First-principles data

- Hf2WTiC4 in R3m, neutral missing carbon atom (next to 3 Hf and 3 Ti), supercell size: 32 atoms: BLYP density of states within about 0.4 eV of the Fermi level 0.283 states/eV per atom
- V3C in Pmmn: TM density of states within about 0.2 eV of the Fermi level 0.588 states/eV per atom
- Pb3CdSeTe3 in Cm, (010) surface plane, film 11.0 angstroms in thickness: DFT-LDA electron affinity 4.19 eV
- Ge4Se5O3 in P1: r²SCAN mean electron effective mass 0.38 m_e
- full-Heusler FeCo2Ga, silicon-on-cobalt substitution, 1-in-16 replacement: r2SCAN+rVV10 substitution energy 0.96 eV
- PdAu4Ag3, film with its surfaces parallel to the (100) planes, ~10 Å thick ({110} of the parent tetragonal lattice), outermost Ag replaced by Cu: optB88-vdW work function 5.27 eV
- RbKNaSb in F-43m, phosphorus-on-antimony substitution, 1-in-8 replacement: HSE computed widest gap near the Fermi level 1.356 eV, computed gap between filled and empty levels 1.356 eV
- YRh2Zn2 in P4/mbm, (100) surface, 10.8 Å film: rev-vdW-DF2 work function 4.63 eV
- L12 Pt3Sn in Pm-3m, (311) surface, 7.2 Å film: HSE work function 4.98 eV
- Cu2Rh2Al7 in C2/m: r²SCAN formation energy -0.54 eV/atom
- Hg3STe2 in Cmc21, (100) surface, 20.0 Å film: GGA-PBEsol ionization energy 4.96 eV
- Ag4AlGaB2S8 in C2: GGA-PBEsol (remark: doubtful: it relaxed to a cell whose proportions differ from the given one's by over 8%) formation energy -0.47 eV/atom
- MgCdSSe in Cm, (010) surface plane, film 10.4 angstroms in thickness: DFT-LDA electron affinity 4.18 eV
- TaNb3P4 in Cm, neutral Ta-on-Nb antisite (site 2 of 3), 24-atom cell, from the pure elements: WC (remark: doubtful: it includes the strain energy of another functional's geometry) formation energy 0.16 eV
- MgZn5S4Se2 in P3m1, neutral antisite selenium on the sulfur sublattice (site 1 of 4), supercell size: 36 atoms: HSE computed widest gap near the Fermi level 2.812 eV, computed gap between filled and empty levels 2.812 eV
- YInO3 in P6_3cm, lanthanum-on-yttrium substitution (site 2 of 2), 1-in-6 replacement: GGA-PBEsol substitution energy 0.44 eV